First-principles data

Formula	Case	Functional	Remark	Result
K + Ni system (two neutral atoms in free space)	lowest state found, E(AB) − E(A) − E(B)	scalar-relativistic MP2	not checked against measurements	interaction potential at an internuclear distance of 0.2 Å 9999.6 eV; interaction potential at an internuclear distance of 0.25 Å 6197.5 eV; interaction potential at an internuclear distance of 0.3 Å 3983.1 eV; interaction potential at an internuclear distance of 0.35 Å 2670.9 eV; interaction potential at an internuclear distance of 0.4 Å 1871.6 eV; interaction potential at an internuclear distance of 0.45 Å 1364.0 eV
Ca + Tl system (two neutral atoms in free space)	lowest state found, E(AB) − E(A) − E(B)	scalar-relativistic ωB97M-V	not checked against measurements; lacks spin-orbit coupling, which matters here	interaction potential at an internuclear distance of 1 Å 183.0 eV; interaction potential at an internuclear distance of 1.1 Å 122.6 eV; interaction potential at an internuclear distance of 1.2 Å 83.70 eV; interaction potential at an internuclear distance of 1.3 Å 57.97 eV; interaction potential at an internuclear distance of 1.4 Å 40.61 eV; interaction potential at an internuclear distance of 1.5 Å 28.69 eV
F + Ni system (two neutral atoms in free space)	lowest state found, E(AB) − E(A) − E(B)	scalar-relativistic PBE0	not checked against measurements	interaction potential at an internuclear distance of 0.125 Å 12016.7 eV; interaction potential at an internuclear distance of 0.15 Å 8656.5 eV; interaction potential at an internuclear distance of 0.2 Å 4902.0 eV; interaction potential at an internuclear distance of 0.25 Å 3054.4 eV; interaction potential at an internuclear distance of 0.3 Å 2049.8 eV; interaction potential at an internuclear distance of 0.35 Å 1417.0 eV
an isolated pair of neutral He and Sc atoms	lowest electronic state found, relative to the separate atoms	scalar-relativistic PBE0	not checked against measurements	interaction potential at an internuclear distance of 0.05 Å 8561.4 eV; interaction potential at an internuclear distance of 0.07 Å 5457.3 eV; interaction potential at an internuclear distance of 0.1 Å 3251.4 eV; interaction potential at an internuclear distance of 0.125 Å 2301.9 eV; interaction potential at an internuclear distance of 0.15 Å 1717.0 eV; interaction potential at an internuclear distance of 0.2 Å 1056.8 eV